Calculated properties

otherwise chlorine-terminated Si(001) 2x1 surface with rebonded SB-type steps, reaction Cl* + H* → HCl(g) (recombinative desorption) at two neighbouring rebonded atoms at a step's foot (Si-Cl and Si-H), periodic surface cell, 4.73 nm² by HSE06-D3(BJ)//r2SCAN+rVV10 (remark: r2SCAN+rVV10 missed its lab check on barriers; the saddle may be that of another motion) => activation barrier 2.89 eV, energy barrier of the reverse surface reaction, from adsorbed products 0.05 eV, max(E<sub>j</sub> − E<sub>i</sub>) over all states i and later states j of the reaction path, including the desorbed state 3.13 eV
amorphous SiO2 with 1.4 free OH per nm², etch step (*O)3Si(OH) + HF(g) + HF(g) → (*O)3SiF + HF(g) + H2O(g) (HF replacing OH, with a second HF as the proton's relay), at the Si that starts bonded to O at 1.62, O at 1.64, O at 1.64 and O at 1.66 Å, whose 1.62 Å bond breaks, 1.45 nm² cell by HSE06-D3(BJ)//r2SCAN+rVV10 with a ωB97M-V cluster correction (remark: r2SCAN+rVV10 missed its lab check on barriers; one patch of a glass that a learned potential made; one site of one small amorphous model; other bonds change too; the surface is metastable, as it has a lower form) => E<sub>act</sub> (adsorbed reactants → TS) 0.71 eV, transition-state energy relative to the separated reactants -0.15 eV, backward activation energy E<sub>a</sub>,b (adsorbed products as reference) 0.99 eV, max(E<sub>later</sub> − E<sub>earlier</sub>) over all pairs of states on the reaction pathway, desorption included 0.74 eV
clean (110) facet of rutile-structured TiO<sub>2</sub>, etch step CF4(g) → CF3 (on 1 O and 1 Ti) + F (on 1 Ti) (CF4 breaking its C-F bond), 1.15 nm^2 surface supercell by r2SCAN+rVV10 (remark: not checked against measurements; sensitive to the slab's thickness) => E(TS) − E(adsorbed state) 2.38 eV, transition-state energy relative to the separated reactants 1.95 eV, transition-state energy relative to the final state, E<sub>TS</sub> − E<sub>FS</sub> 3.75 eV, overall barrier (largest rise from any state to a later one) 2.38 eV
non-crystalline SiCN hydrogenated to 21 at.% H (cell formula Si<sub>46</sub>N<sub>32</sub>C<sub>26</sub>H<sub>28</sub>), reaction Si-N + NH3 → Si-NH2 + H-N of one molecule with one Si-N bond, average of 3 typical bonds by rev-vdW-DF2 on r2SCAN+rVV10 geometries (remark: barely checked against measurements; the glass is a bond-switching model; this glass's gap and easiest reactions may be those of defects; probably about 0.2 eV too low, to judge by coupled cluster on molecules; many such bonds gave no path; at some sites the attacked bond doesn't fully break; at some sites the search may have missed a lower form; at some sites a higher saddle may lie on the way; at some sites it includes the molecule's move from another atom, where it may react more easily) => energy barrier relative to the most stable pre-reaction complex at the bond 2.06 eV
Ge(100)-(2×1), with one H on each dimer atom, reaction Ge-H* + Hf(NMe2)4 → Ge-NMe2* + HfH(NMe2)3 (ligand's swap with surface hydrogen), 1.28 nm² cell by RPBE//r2SCAN+rVV10 (remark: not checked against measurements; a lower path may exist) => barrier height referenced to the adsorbed state 1.89 eV, transition-state energy relative to the separated reactants 2.41 eV, energy barrier of the reverse surface reaction, from adsorbed products 0.18 eV, max(E<sub>j</sub> − E<sub>i</sub>) over all states i and later states j of the reaction path, including the desorbed state 2.41 eV
hydroxyl-terminated α-Al<sub>2</sub>O<sub>3</sub>(0001), 15.3 bridging OH per nm², reaction O-H* + SiH4 → O-SiH3* + H2 (first ligand exchange), periodic surface cell, 1.37 nm² by HSE06-D3(BJ)//r2SCAN+rVV10 (remark: r2SCAN+rVV10 missed its lab check on barriers) => barrier height referenced to the adsorbed state 1.59 eV, transition-state energy relative to the separated reactants 1.22 eV, energy barrier of the reverse surface reaction, from adsorbed products 0.59 eV, max(E<sub>j</sub> − E<sub>i</sub>) over all states i and later states j of the reaction path, including the desorbed state 1.59 eV
bare monoclinic HfO2(-111), ligand transfer O* + CCl4 → O-CCl3* + Cl*, which hands Cl to a top Hf atom (originally bonded to 6 O), 1.31 nm² cell by r2SCAN+rVV10 (remark: not checked against measurements; a lower path may exist; the ligand ends on another atom; the saddle may be that of another motion) => E(TS) − E(adsorbed state) 1.53 eV, transition-state energy relative to the separated reactants 0.67 eV, transition-state energy relative to the final state, E<sub>TS</sub> − E<sub>FS</sub> 3.99 eV, overall barrier (largest rise from any state to a later one) 1.53 eV
a-Si<sub>3</sub>N<sub>4</sub> with 4.3 NH<sub>2</sub>/nm² and 4.3 NH/nm², reaction N-H* + ZrCp(NMe2)3 → N-Zr(NMe2)3* + CpH (ZrCp(NMe2)3 = (cyclopentadienyl)tris(dimethylamido)zirconium), simulation cell cross-section 1.16 nm² by optB88-vdW//r2SCAN+rVV10 (remark: r2SCAN+rVV10 missed its lab check on barriers; its edge-sharing tetrahedra may be unusually reactive; one patch of a glass that a learned potential made; the slab has a lower form) => surface reaction barrier starting from the adsorbed state 1.45 eV, transition-state energy relative to the separated reactants 0.15 eV
otherwise clean silicon (001)-(2×1) surface, reaction CH3* + H* → CH4(g) (recombinative desorption) at neighbouring atoms of two dimers in one row (Ge-CH3 and Ge-H), periodic surface cell, 2.36 nm² by RPBE//r2SCAN+rVV10 (remark: r2SCAN+rVV10 missed its lab check on barriers; the reference surface relaxed to a lower form) => activation barrier 2.01 eV, energy barrier of the reverse surface reaction, from adsorbed products 1.89 eV
bare TiC(100), reaction BuSH → C4H9S* + H* (by C-H scission; BuSH = butanethiol), 1.21 nm² cell by r2SCAN+rVV10 (remark: this method missed its lab check on barriers) => surface reaction barrier starting from the adsorbed state 1.19 eV, transition-state energy relative to the separated reactants 0.17 eV
bare rutile SnO2(110), etch step Cl2(g) → Cl (on 1 O) + Cl (on 1 Sn) (Cl2 breaking its Cl-Cl bond), 1.29 nm² cell by rev-vdW-DF2//r2SCAN+rVV10 (remark: not checked against measurements; sensitive to the slab's thickness) => E<sub>act</sub> (adsorbed reactants → TS) 0.12 eV, transition-state energy relative to the separated reactants -0.67 eV, back-reaction barrier 0.46 eV
clean (0001) facet of Ru, reaction AlCl3 → AlCl2* + Cl*, simulation cell cross-section 1.01 nm² by optB88-vdW//r2SCAN+rVV10 (remark: r2SCAN+rVV10 missed its lab check on barriers) => surface reaction barrier starting from the adsorbed state 0.05 eV, transition-state energy relative to the separated reactants -2.21 eV
a-Ta<sub>2</sub>O<sub>5</sub> with an OH site density of 4.7 sites/nm², reaction O-H* + SiMe3(NMe2) → O-SiMe3* + HNMe2 (SiMe3(NMe2) = (dimethylamino)trimethylsilane), simulation cell cross-section 1.27 nm² by r2SCAN+rVV10 (remark: this method missed its lab check on barriers; a lower path may exist; one patch of a glass that a learned potential made; the slab has a lower form) => surface reaction barrier starting from the adsorbed state 0.55 eV, transition-state energy relative to the separated reactants -0.79 eV
hydroxylated m-ZrO<sub>2</sub>(-111) with 4.5 bridging OH/nm², reaction O-H* + MoOF4 → O-MoF4(OH)*, simulation cell cross-section 1.33 nm² by rev-vdW-DF2//r2SCAN+rVV10 (remark: r2SCAN+rVV10 missed its lab check on barriers; includes a rearrangement of the surface; other bonds change too) => surface reaction barrier starting from the adsorbed state 1.51 eV
H-containing amorphous SiOCN (11 at.% H, simulated as Si<sub>40</sub>O<sub>40</sub>N<sub>18</sub>C<sub>10</sub>H<sub>14</sub>), reaction Si-O + NH3 → Si-NH2 + H-O of one molecule with one Si-O bond, bond with min. E<sub>TS</sub> among those tested by r2SCAN on r2SCAN+rVV10 geometries (remark: barely checked against measurements; the glass is a bond-switching model; probably about 0.2 eV too low, to judge by coupled cluster on molecules) => energy barrier relative to the most stable pre-reaction complex at the bond 0.95 eV
4H-SiC(0001), with one H on each top Si atom, reaction Si-H* + SiMe3(NMe2) → Si-NMe2* + SiHMe3 (SiMe3(NMe2) = (dimethylamino)trimethylsilane), 0.98 nm² cell by r2SCAN+rVV10 (remark: this method missed its lab check on barriers; on the hexagonally stacked one of this polytype's two terraces) => surface reaction barrier starting from the adsorbed state 3.38 eV, transition-state energy relative to the separated reactants 2.97 eV
bare TiN(100), reaction MoF6 → MoF5* + F*, 1.16 nm² cell by optB88-vdW//r2SCAN+rVV10 (remark: r2SCAN+rVV10 missed its lab check on barriers; a structure isn't fully relaxed; the path was followed in a higher electronic state) => surface reaction barrier starting from the adsorbed state 0.38 eV, transition-state energy relative to the separated reactants -3.96 eV
amorphous InGaZnO<sub>4</sub> surface bearing 6.9 OH groups per nm², reaction O-H* + O-Si(SiCl3)Cl2* → (O)2Si(SiCl3)Cl* + HCl (later ligand exchange; following O-H* + Si2Cl6 → O-Si(SiCl3)Cl2* + HCl; the grafted Si is bonded to one O of the surface; SiCl3 = trichlorosilyl), periodic surface cell, 1.16 nm² by ωB97M-V//r2SCAN+rVV10 (remark: r2SCAN+rVV10 missed its lab check on barriers; may be largely strain; one patch of a glass that a learned potential made) => activation barrier 0.34 eV, energy barrier of the reverse surface reaction, from adsorbed products 0.49 eV, max(E<sub>j</sub> − E<sub>i</sub>) over all states i and later states j of the reaction path, including the desorbed state 0.40 eV
GaN(0001), with three F for every four top Ga atoms, etch step *GaF + HF(g) → *GaF-F + H (on 1 N) (HF splitting its H-F bond), initial N site coordination: 4 Ga at 1.95/1.95/1.95/1.97 Å, A<sub>cell</sub> = 1.05 nm² by rev-vdW-DF2//r2SCAN+rVV10 (remark: not checked against measurements; a higher saddle may lie on the way; a lower path may exist; the polar slab has an unscreened field; the saddle covers only a later part of the step) => E(TS) − E(adsorbed state) 1.39 eV, transition-state energy relative to the separated reactants 0.35 eV
fluorinated wurtzite ZnO(10-10), with 11.9 F per nm², ligand transfer F* + AlCl(CH3)2 → Cl* + AlF(CH3)2, which hands Cl to a top Zn atom (originally bonded to 4 F and 1 O; already with 1 Cl in place of as many F), 1.34 nm² cell by r2SCAN+rVV10 (remark: this method missed its lab check on barriers; a higher saddle may lie on the way; a lower path may exist; the surface is metastable, as it has a lower form) => E(TS) − E(adsorbed state) 0.14 eV, transition-state energy relative to the separated reactants -1.88 eV, transition-state energy relative to the adsorbed products 0.53 eV, largest cumulative energy rise from any state to a later one on the reaction and desorption pathway 1.76 eV
(001)-(2×1) surface of Si<sub>0.75</sub>Ge<sub>0.25</sub> strained to silicon (−1.0%), hydrogen-terminated away from the reaction site, reaction B2H6(g) → BH3* + BH3(g) (dissociative adsorption) at the two atoms of one dimer (bare Ge and bare Ge), periodic surface cell, 2.36 nm² by r2SCAN+rVV10 (remark: this method missed its lab check on barriers; one random arrangement of the alloy; the products lie above the transition state; the saddle covers only part of the step) => barrier height referenced to the adsorbed state 0.40 eV, transition-state energy relative to the separated reactants 0.10 eV, max(E<sub>j</sub> − E<sub>i</sub>) over all states i and later states j of the reaction path, including the desorbed state 0.81 eV
otherwise clean AlN(10-10) surface, reaction H* + H* → H2(g) (recombinative desorption) at two top atoms that surface each other across a trough (Al-H and N-H), periodic surface cell, 1.23 nm² by r2SCAN+rVV10 (remark: this method missed its lab check on barriers) => activation barrier 1.13 eV, energy barrier of the reverse surface reaction, from adsorbed products 0.02 eV, max(E<sub>j</sub> − E<sub>i</sub>) over all states i and later states j of the reaction path, including the desorbed state 1.38 eV
otherwise clean silicon (001)-2×1 surface with one phosphorus atom just beneath the site, reaction SiH2* → SiH* + H* (decomposition of an adsorbed fragment; the group's H moves to a surface Si atom that is bonded to its site) bridging neighbouring atoms of two dimers in one row (Si and Si), periodic surface cell, 2.36 nm² by RPBE//r2SCAN+rVV10 (remark: r2SCAN+rVV10 missed its lab check on barriers) => activation barrier 0.79 eV, reverse barrier height E<sub>b</sub>,rev 0.72 eV
bare cubic TaN(100), distorted, reaction H2 → H* + H* (with one H going to the surface's N), simulation cell cross-section 1.54 nm² by RPBE//r2SCAN+rVV10 (remark: r2SCAN+rVV10 missed its lab check on barriers; a structure isn't fully relaxed; its electronic state is in doubt; the ideal slab's distortion is peculiar to this cell) => surface reaction barrier starting from the adsorbed state 0.59 eV, transition-state energy relative to the separated reactants 0.73 eV
clean (110) facet of W, reaction OctSH → C8H17S* + H* (by C-H scission; OctSH = 1-octanethiol), simulation cell cross-section 1.48 nm² by optB88-vdW//r2SCAN+rVV10 (remark: r2SCAN+rVV10 missed its lab check on barriers; crowded by its periodic images) => surface reaction barrier starting from the adsorbed state 0.93 eV, transition-state energy relative to the separated reactants -1.37 eV
H-covered 2×2 GaP(001) surface, reaction InCH3(g) + H* → InH(CH3)* (insertion in a surface bond) at a surface P atom, one H atom per surface dimer, 1.18 nm² supercell by ωB97M-V//r2SCAN+rVV10 (remark: not checked against measurements) => barrier height referenced to the adsorbed state 0.94 eV, transition-state energy relative to the separated reactants 0.31 eV, reverse barrier height E<sub>b</sub>,rev 1.47 eV, overall energy barrier (largest rise from any state to a later one) 0.94 eV
otherwise clean In0.5Ga0.5P(110), reaction CH3* + H* → CH4(g) (recombinative desorption) at two bonded surface atoms (Ga-CH3 and P-H), 1.36 nm² cell by HSE06-D3(BJ)//r2SCAN+rVV10 (remark: r2SCAN+rVV10 missed its lab check on barriers; a higher saddle may lie on the way; one random arrangement of the alloy) => activation barrier 1.84 eV, energy barrier of the reverse surface reaction, from adsorbed products 1.91 eV
H-containing amorphous SiBCN (8 at.% H, simulated as Si<sub>28</sub>B<sub>24</sub>N<sub>54</sub>C<sub>8</sub>H<sub>10</sub>), reaction Si-N + H2 → Si-H + H-N of one molecule with one Si-N bond, bond with min. E<sub>TS</sub> among those tested by rev-vdW-DF2 on r2SCAN+rVV10 geometries (remark: barely checked against measurements; the glass is a bond-switching model; this glass's gap and easiest reactions may be those of defects; probably about 0.2 eV too low, to judge by coupled cluster on molecules; the molecule may have easier ways to react) => energy barrier relative to the most stable pre-reaction complex at the bond 1.10 eV
model Ru native oxide: disordered RuO<sub>2</sub> overlayer on Ru(0001), 3.8 OH per nm², reaction Hf(NMe2)4 → C8H23HfN4* + H* (by C-H scission; Hf(NMe2)4 = tetrakis(dimethylamido)hafnium), simulation cell cross-section 1.57 nm² by optB88-vdW//r2SCAN+rVV10 (remark: r2SCAN+rVV10 missed its lab check on barriers; a structure isn't fully relaxed; includes a change of the surface's moments; includes a rearrangement of the surface; its electronic state is in doubt; one patch of a glass that a learned potential made) => surface reaction barrier starting from the adsorbed state 1.02 eV
Cu<sub>2</sub>O(100) slab with 5.6 bridge-bonded OH per nm² (native Cu oxide model), reaction O-H* + RuO4 → O-RuO3(OH)*, simulation cell cross-section 1.43 nm² by rev-vdW-DF2//r2SCAN+rVV10 (remark: r2SCAN+rVV10 missed its lab check on barriers; a lower path may exist; a structure isn't fully relaxed; an electron probably moves on adsorption; its electronic state is in doubt; the path was followed in a higher electronic state) => surface reaction barrier starting from the adsorbed state 0.93 eV
clean GaAs(001) beta2(2x4), reaction 2 As (top layer) → As2(g) + a dimer vacancy (desorption of a group V dimer) at the two atoms of one dimer (bare As and bare As), first-layer dimer, supercell area 2.55 nm² by r2SCAN+rVV10 (remark: not checked against measurements; for the first to leave a perfect terrace; no saddle was found) => activation barrier 3.56 eV
clean (111) facet of Cu, reaction Mo(MeCp)(CO)2(NO) → O* + C8H7MoNO2* (Mo(MeCp)(CO)2(NO) = dicarbonyl(methylcyclopentadienyl)(nitrosyl)molybdenum), simulation cell cross-section 0.88 nm² by r2SCAN+rVV10 (remark: this method missed its lab check on barriers) => surface reaction barrier starting from the adsorbed state 0.71 eV, transition-state energy relative to the separated reactants -0.57 eV